amorphous oxide with a metal composition of In:Ga:Zn = 2:1:3, Ga atom (bonded to 4 O; 3.62 Å from the defect) at an O vacancy holding one H (charge +1; as H on metal; the missing O was bonded to 1 In, 1 Ga and 2 Zn; nearest metals Zn at 1.8 Å, Zn at 1.9 Å, In at 2.2 Å, Ga at 2.3 Å and Zn at 3.4 Å)
functional: LAK on r2SCAN geometries
remark: such values missed their lab check; a learned potential made the glass
gallium-71 quadrupolar coupling C_Q: 14.9 MHz

SnF$_{4}$(001) facet, reaction Sn(OH)2* + 2 F* → Sn vacancy + SnF2(OH)2(g) at a top Sn atom (originally bonded to 6 F), surface unit cell of 1.65 nm²
functional: ωB97M-V//r2SCAN+rVV10
remark: not checked against measurements
energy to desorb the etch product: 4.89 eV

anatase TiO$_{2}$ co-doped with 3 Sb and 1 Li on Ti sites per 16 formula units, most stable arrangement identified, C2 cell fully relaxed at 0 GPa, ideal anatase axis convention with a ≤ b
functional: DFT-PBEsol
remark: not checked against measurements
lattice parameter a: 3.809 Å
lattice constant b: 3.809 Å
unit-cell dimension c: 9.688 Å
unit-cell volume per formula unit (V/Z): 35.14 Å^3

C occupying an interfacial Si site in the coincidence-matched Si-terminated NiSi$_{2}$(111)/Ta-terminated WC-type TaN(0001) heterostructure, 1 solute per 0.88 nm², 7:12 surface unit cell match, twist angle 10.9°, TaN strain -1% and -1%
functional: DFT (r2SCAN)
remark: not checked against measurements; an idealized interface, with no sites tried inside the TaN; the host has moments that may be an artifact; the conductor would break within itself first
free-surface segregation energy from its most stable form, off the lattice sites beside an empty Si site, in bulk NiSi2 (negative if bound) (solute on the NiSi2 fracture surface): -0.24 eV

an O vacancy near the interface of amorphous SiO2 on β-Ga2O3(-201), 5.1 Å into the amorphous SiO2 from interface 1, total charge 0, reaction: Si-Si + a free H atom → Si• + H-Si, or a bridge of H
functional: HISS
remark: one path at one site in one model; not checked against measurements
activation energy of the forward reaction: 0.06 eV
activation energy of the reverse reaction: 1.40 eV
energy difference between final and initial states, E$_{f}$ − E$_{i}$: -1.33 eV

decomposition of surface-bound NH$_{3}$ to surface-bound NH$_{2}$ and H on Mo(110) with 3.6 coadsorbed PF$_{3}$ per nm², 1.12 nm² surface supercell
functional: r2SCAN+rVV10//rev-vdW-DF2
remark: the same calculation in rev-vdW-DF2 missed its lab check on clean surfaces' barriers
activation energy (E$_{a}$) relative to the adsorbed reactant state: 0.93 eV
reverse reaction barrier with respect to separately adsorbed products: 1.53 eV
difference in gas-referenced transition-state energy between the covered and clean surfaces (covered − clean): -0.21 eV

nickel monosilicide (Pnma, #62), solute Sb atoms, Δμ$_{i}$ ≤ 0 and vacancy E$_{f}$ ≥ 0 as the only bounds on the rich limits, no limits from other compounds
functional: RPBE on r2SCAN geometries
remark: not checked against measurements
Ni-rich equilibrium activation enthalpy of interstitial diffusion, with its most stable site as the zero of energy: 5.47 eV
Si-rich equilibrium activation enthalpy of interstitial diffusion, with its most stable site as the zero of energy: 4.55 eV

alpha-quartz SiO2 (P3221), S on O's site next to interstitial F, charge 0, spin 1/2, about C1 symmetry, nucleus: S with 1 Si at 2.09 Å, part of the defect and with the most spin
functional: PBEsol on HSE06 geometries
remark: the isotropic part lacks core polarization
isotropic ³³S hyperfine constant: 16.2 MHz
b(³³S) [A∥ = a + 2b]: 77.8 MHz

hydroxylated hexagonal La$_{2}$O$_{3}$(0001) (10.0 OH/nm²), C atom (in C3H7AlO; bonded to H, O and 2 C) of the adsorbed product of the step O-H* + O-AlMe(OiPr)* → (O)2Al(OiPr)* + CH4 (earlier: AlMe2(OiPr) monomer binds at O-H and loses Me as CH4), surface concentration Γ = 0.83 nm⁻²
functional: HSE06 ΔSCF on r2SCAN+rVV10 geometries
remark: its lab check passed, but had no case like this; one of several forms of this termination; the surface is metastable, as it has a lower form; the product may have lower forms; a little less sure, as it converged slowly
C 1s binding energy (referenced to the vacuum level of the adsorbate-free surface, calibrated to one measured line): 290.61 eV

cubic scandium(III) oxide, Cd replacing Sc, site 8a, first coordination shell 6 × O, average site–O distance 2.12 Å
functional: DFT (r2SCAN)
remark: this charge state isn't settled
QTAIM charge of the Cd atom with the defect in the +1 charge state: 1.44 e
QTAIM charge of the Cd atom with the defect in the -1 charge state: 1.30 e

BN (F-43m), Li on B's site, with the pure elements as reservoirs
functional: hybrid DFT (HSE06)
remark: not checked against measurements
energy of defect formation with the Fermi level at the gap centre: 4.43 eV
equilibrium charge state for a mid-gap Fermi level: -2 e
ΔE$_{f}$(q = +1) with the Fermi energy at the VBM: 7.05 eV
ΔE$_{f}$(q = 0) with the Fermi energy at the VBM: 7.51 eV
ΔE$_{f}$(q = -1) with the Fermi energy at the VBM: 8.51 eV
ΔE$_{f}$(q = -2) with the Fermi energy at the VBM: 10.22 eV

intermetallic Ni$_{2}$Al$_{3}$ (P$\bar{3}$m1, #164), Ge diffusing by the vacancy mechanism, occupying the Al lattice site, associated with a missing Al atom
functional: DFT (r2SCAN)
remark: this method missed its lab check; an upper bound
diffusion activation energy at constant vacancy concentration: 0.70 eV